intermetallic FePd2Pt (space group Pmmm, #47), +1.6% uniaxial deformation along [010], cell otherwise fixed by DFT (PBEsol) => mean NN distance 2.673 Å, shortest Pt nearest-neighbour distance 2.702 Å, maximum first-shell bond length around platinum 2.752 Å
Cd2OFCl (space group Cmme, #67) by DFT (PBE) => computed direct band gap 0.938 eV
intermetallic TaNbCo4 (space group R-3m, #166) by DFT (PBEsol) => density of states within about 0.4 eV of the Fermi energy 1.460 states/eV per atom, degree of spin polarisation around E_F -4.37 %, highest spin moment of any atom 0.194 μB
GaAlP2 (gallium aluminum phosphide) (space group R3m, #160) by DFT (PBE) => mean atomic volume 20.9 A^3/atom
K2MgTiO4 (potassium magnesium titanium oxide) (space group Pmm2, #25) by DFT (PBEsol) => mean atomic volume 12.6 A^3/atom
face-centered cubic titanium by DFT-LDA => DOS at E_F 1.661 states/eV per atom, mean magnitude of the group velocity on the Fermi surface 3.646 10⁵ m/s
ScCu2AlO4 (scandium copper aluminum oxide) (space group P-3m1, #164) by mBJ (remark: doubtful) => m_h* (harmonic average over directions) 1.831 m_e
intermetallic Ti3Cu2Al (space group Pmmn, #59) by MACE-MPA-0 (machine-learned potential) => E_form -0.19 eV per atom
Mn4Te3Se (space group R-3m), +1.5% uniaxial strain along [0001] by DFT (PBE) => magnetic moment 0.00 μB/atom
CuIr (space group P-6m2) by DFT (PBE) => E_form 0.13 eV per atom
PtLiSb3 (platinum lithium antimonide) (space group I4mm, #107) by PBE+D3(BJ) => computed bandgap 0.00 eV
CuCoAl2 (space group P4/mmm) by PET-OMat-S (machine-learned potential) => E_form -0.41 eV per atom
HfTi4S3Se7 (space group P3m1), +1.2% biaxial strain in the (0001) plane by r2SCAN+D3(BJ) => a 3.588 Å, unit-cell parameter c 29.62 Å, D_calc 5.123 g cm⁻³, mean NN distance 2.528 Å, shortest Ti nearest-neighbour distance 2.435 Å, maximum first-shell bond length around titanium 2.584 Å
trirutile magnesium ditantalate, pressurized to 4 GPa by revPBE => average electron effective mass 1.76 m_e
RhAuRuAl (space group Pmmm), at 9 GPa by DFT-LDA => density of states within about 0.2 eV of the Fermi energy 0.700 states/eV per atom, mean magnitude of the group velocity on the Fermi surface 3.921 10⁵ m/s
Ba2HfNbO6 (barium hafnium niobium oxide) (space group P4/mmm, #123) by DFT (PBEsol) => E_form -3.25 eV per atom
ZrSnS4 (zirconium tin sulfide) (space group P-4m2, #115), pressurized to 1 GPa by DFT (PBEsol) => relative change in volume ΔV/V_0 -1.261 %
SrSc2SnO6 (strontium scandium tin oxide) (space group R32, #155) by SevenNet-0 (machine-learned potential) (remark: without LO-TO splitting) => highest optical phonon frequency at Γ 689 cm⁻¹
beta-Zr2N2S, ε_[1-100] = +1.5%, uniaxial by DFT-LDA => ⟨ε_⊥⟩ -0.497 %
hcp Ag (space group P63/mmc), -2% biaxial strain in the (0001) plane by DFT-LDA (remark: doubtful) => strain energy per atom 10.64 meV per atom
EuCo9Si4 (europium cobalt silicide) (space group I4/mcm, #140) by PBE+U => mean atomic volume 12.3 A^3/atom
trigonal elemental selenium (space group P3_221, #154), [1-100], [0001] shear strain component = +4.5% by PBE+D3(BJ) => m_h* (harmonic average over directions) 0.194 m_e, strain energy per atom 5.585 meV per atom, shear stress component 1.601 GPa; vs observed: unstrained Se (trigonal, P3121): hole mass 1.4 m_e (density-of-states)
delafossite copper indium oxide (space group R-3m, #166), -1.6% (10-10) biaxial strain by DFT (PBE) => strain component in the direction normal to (10-10) 1.630 %
intermetallic Pt6AgIn (space group P4/mmm, #123), -1% (110) biaxial strain by MACE-MPA-0 (machine-learned potential) => mean atomic volume 16.1 A^3/atom
Rh6B2Sn5 (space group P-62m), +0.8% uniaxial strain along [11-20] by DFT (PBEsol) => computed bandgap 0.00 eV
La2Ru6InSi3 (space group Pmm2), +3% uniaxial strain along [001] by SCAN => density of states within about 0.4 eV of the Fermi energy 0.738 states/eV per atom
PbSi (lead silicide) (space group P6_3mc, #186) by DFT (PBE) (remark: doubtful) => density of states within about 0.2 eV of the Fermi energy 0.074 states/eV per atom
Pb3ZrO5 (lead zirconium oxide) (space group I4/mcm, #140) by WC => computed direct band gap 1.609 eV
Sn2GeSi (space group R3m, #160), pressurized to 0.5 GPa by PET-OMAD-S (machine-learned potential) => minimum optical phonon frequency ω_min at the Γ point (imaginary modes negative) 39.42 cm⁻¹
CdZn2O3 (cadmium zinc oxide) (space group Cm, #8), ε_[100] = +3%, uniaxial by CHGNet 0.3.0 (machine-learned potential) => strain energy per atom 2.863 meV per atom, σ (uniaxial, tension positive) 2.264 GPa
CrPdO2 delafossite, [0001], [1-100] shear strain component = +2.4% by DFT (PBE) (remark: not the ground state) => mean NN distance 1.993 Å, shortest Cr nearest-neighbour distance 1.982 Å, maximum first-shell bond length around chromium 1.987 Å
InGa3Te4 (indium gallium telluride) (space group P3m1, #156), -0.8% (0001) biaxial strain by PBE+D3(BJ) => strain component in the direction normal to (0001) 0.564 %